PET-OMat-S+D3(BJ) (machine-learned potential) gives InBa2O3Br(100) surface (#129) (8.5 Å thick film) an E_surf of 0.77 J m⁻².

DFT-r2SCAN predicts that a neutral nitrogen monovacancy in pyrite-type SnN2 (24-atom simulation cell) (remark: doubtful) has a total magnetization of the cell of 0.314 μB and a maximum local spin moment of 0.060 μB.

r²SCAN+D3(BJ)-ATM gives RuLaBa2S3O3 (#42) a calculated bandgap of 0.20 eV.

DFT-r2SCAN gives ordered Ga0.5Al0.5As(100) surface (#44) (3.7 Å thick film) an average nearest-neighbour interatomic distance of 2.582 Å, a separation of the film's two opposite outermost atomic planes of 2.594 Å and a min. internuclear distance of 2.575 Å.

DFT-r2SCAN gives arsenic incorporated on the silicon sublattice (8-fold site) in strontium silicide Sr3Si5 (#157) (sublattice concentration 1/15) a DOS within ~0.4 eV of EF of 0.319 states/eV per atom.

DFT-PBEsol gives the zinc indium oxide Zn2In2O5 (#160) a lowest zone-center optical phonon frequency (negative if imaginary) of 59.30 1/cm.

DFT-HSE06 gives the silver indium tin selenide AgInSnSe4 (#74) a calculated bandgap of 0.68 eV. Experimentally, AgInSnSe4 (tetragonal) has a band gap of 0.94 eV.

DFT-HSE06 gives the (11-20) surface of GaAl2BP4 (P3m1) (7.4 Å film) a calculated Eg^dir of 2.188 eV.

SG4 gives the titanium zinc germanide Ti2ZnGe3 (#38) (remark: doubtful: it includes the strain energy of another functional's geometry) a ΔHf of -0.52 eV atom⁻¹.

DFT-r2SCAN predicts that aluminum incorporated on the germanium sublattice in Au2BaGeTe4 (#23) (sublattice concentration 1/4) has a lattice parameter a of 7.356 Å, a b-axis length of 8.127 Å, a length of lattice vector c of 8.927 Å, an average distance from the dopant site to its 4 nearest neighbors of 2.629 Å and a volumetric strain based on volume per atom of -2.390 %.

DFT-HSE06 predicts that the Sc-Au-Ag compound ScAu8Ag2 (#12) has a calculated bandgap of 0.00 eV.

DFT-r2SCAN predicts that Ba8Ir4Al3Ga (R3m) has a D_calc of 5.596 g/cc, an average nearest-neighbour interatomic distance of 2.943 Å, a lattice parameter a of 8.759 Å, a length of lattice vector c of 27.04 Å, a mean Al–neighbor distance (3 nearest neighbors) of 2.523 Å and a mean Ga–neighbor distance (3 nearest neighbors) of 2.545 Å.